Computed values

Calculations on BaPdBr5 [C2/c] with r2SCAN+rVV10 yield a hyperbolic spectral bandwidth Δ(ħω) of 1.46 eV and a mean imaginary dielectric constant ε₂ due to interband transitions at wavelengths of 800 to 2500 nm of 1.6. Calculations on Mg5Rh2Ir [I4/mmm] with r²SCAN yield a hyperbolic spectral bandwidth Δ(ħω) of 0.00 eV and a mean imaginary dielectric constant ε₂ due to interband transitions at wavelengths of 800 to 2500 nm of 43. With r²SCAN, we obtain for V5Mo4Mn [P4/mmm] a hyperbolic spectral bandwidth Δ(ħω) of 0.00 eV and a mean imaginary dielectric constant ε₂ due to interband transitions at wavelengths of 800 to 2500 nm of 51. Calculations on Mg7Ga2Al2 [P-1] with r²SCAN yield a hyperbolic spectral bandwidth Δ(ħω) of 0.00 eV and a mean imaginary dielectric constant ε₂ due to interband transitions at wavelengths of 800 to 2500 nm of 65. Calculations on Sr2MgPt3Ge4 [P-4m2] with r²SCAN yield a hyperbolic spectral bandwidth Δ(ħω) of 0.00 eV and a mean imaginary dielectric constant ε₂ due to interband transitions at wavelengths of 800 to 2500 nm of 29. With r²SCAN, we obtain for Mg8ZnAl2 [Immm] a hyperbolic spectral bandwidth Δ(ħω) of 0.00 eV and a mean imaginary dielectric constant ε₂ due to interband transitions at wavelengths of 800 to 2500 nm of 57. With r²SCAN, we obtain for Ba3Ag3Zn8 [Immm] a hyperbolic spectral bandwidth Δ(ħω) of 0.00 eV and a mean imaginary dielectric constant ε₂ due to interband transitions at wavelengths of 800 to 2500 nm of 31. With r²SCAN, we obtain for Zr9In2Sn [P4/mmm] a hyperbolic spectral bandwidth Δ(ħω) of 0.00 eV and a mean imaginary dielectric constant ε₂ due to interband transitions at wavelengths of 800 to 2500 nm of 49. Calculations on Sc6MgPd5 [Immm] with r²SCAN yield a hyperbolic spectral bandwidth Δ(ħω) of 0.00 eV and a mean imaginary dielectric constant ε₂ due to interband transitions at wavelengths of 800 to 2500 nm of 27. With r²SCAN, we obtain for rhombohedral Dy2Zn17 a hyperbolic spectral bandwidth Δ(ħω) of 0.00 eV and a mean imaginary dielectric constant ε₂ due to interband transitions at wavelengths of 800 to 2500 nm of 48. Calculations on Sc6FeS2 [P-62m] with r²SCAN yield a hyperbolic spectral bandwidth Δ(ħω) of 0.00 eV and a mean imaginary dielectric constant ε₂ due to interband transitions at wavelengths of 800 to 2500 nm of 33. With r²SCAN, we obtain for Au4Sb [Imma] a hyperbolic spectral bandwidth Δ(ħω) of 0.00 eV and a mean imaginary dielectric constant ε₂ due to interband transitions at wavelengths of 800 to 2500 nm of 49.